First-principles data

Hf3ZrSe5Te3 [#156] was studied in MS2 (remark: doubtful: it includes the strain energy of another functional's geometry), where its formation energy from the elements equals -1.18 eV/atom. Within PBEsol, Na4H4TeS3 [P1] is found to have a vt (polycrystal) of 2.075 km/s and a Debye temperature from elastic wave velocities of 264.9 K. TiRuCu4 [#216] was studied in HSE06, where its density of states within about 0.2 eV of the Fermi energy equals 0.665 states/eV per atom. AgAl2S3I [Cm] was studied in r2SCAN, where its lowest zone-centre optic mode frequency (negative when imaginary) equals 29.33 1/cm. Within LDA, Pb3SnS4 [#166] (+2.4% biaxial strain parallel to (0001), zero out-of-plane strain) (remark: without LO-TO splitting) is found to have a highest optical phonon frequency at Γ of 224 1/cm. Within HSE06, LaYGa2Al2 [P-3m1] (remark: doubtful: it includes the strain energy of another functional's geometry) is found to have a formation energy from the elements of -0.68 eV/atom. Within r2SCAN, Ni3RhSi8 [#221] (remark: doubtful) is found to have a formation energy referenced to the Fm-3m phases of NiSi2 and RhSi2 of -26.11 meV atom⁻¹. Within PET-OMat-S (machine-learned potential), NaAgCdS2 [#156] is found to have a formation energy from the elements of -0.61 eV/atom. ZnLi3 [#139] (lattice fixed to that of ZnAl3) was studied in PBEsol, where its mean nearest-neighbour distance equals 2.799 Å and its average distance from the Li site to its 12 nearest neighbors equals 2.817 Å. ZnCdGeSiAs4 [#82] was studied in PBEsol, where its formation energy from the elements equals -0.05 eV/atom. Within r2SCAN, Na2PbCl6 [P-3m1] (remark: doubtful: two programs disagree under PBEsol) is found to have a directionally averaged hole effective mass (harmonic mean) of 1.935 mₑ. magnesium aluminium oxide spinel [#227] (under biaxial strain of -2.4% in the (111) plane) was studied in PBEsol, where its computed electronic band gap equals 5.42 eV. BaCrF6 [#166] (under biaxial strain of -0.5% in the (0001) plane) was studied in r2SCAN, where its strain perpendicular to the (0001) plane equals 0.257 %. InSH [#187] was studied in WC, where its atomic volume equals 14.3 A^3/atom. CaNi3Zn2 [#191] was studied in TASK, where its computed electronic band gap equals 0.00 eV. Within HSE06, Na2HgSnCl6 [#146] (remark: without LO-TO splitting) is found to have a highest optical phonon frequency at Γ of 237 1/cm. Within BEEF-vdW, Pd2PtIn3 [#164] is found to have a formation energy from the elements of -0.45 eV/atom. Within OFR2, HfSnSe2Te2 [#164] is found to have a computed electronic band gap of 0.00 eV. Within LDA, PtCo3Al4 [#123] is found to have a computed electronic band gap of 0.00 eV. SnCo3Ge2 [P6/mmm] was studied in PBEsol (remark: without LO-TO splitting), where its highest optical phonon frequency at Γ equals 321 1/cm. IrGe [P213] was studied in PET-MAD-S 1.6 (machine-learned potential), where its bulk modulus B equals 188 GPa. BaYCu2Ge2 [#164] was studied in HSE06 (remark: doubtful: it includes the strain energy of another functional's geometry), where its formation energy from the elements equals -0.61 eV/atom. ordered AlP0.75Sb0.25 [#160] (+1.2% [0001] uniaxial strain) was studied in r2SCAN, where its average transverse strain equals -0.239 %. K2PdO2 [#36] was studied in MACE-MPA-0 (machine-learned potential), where its formation energy from the elements equals -1.13 eV/atom.